Formula; Space group; Case; Theory; Average surface stress (fxx + fyy)/2 (positive in tension) [N/m]
monoclinic Ti5TaC4; C2/m, no. 12; (001) face, terminated by half a layer of Ti over Ti and C; DFT (r2SCAN); 0.2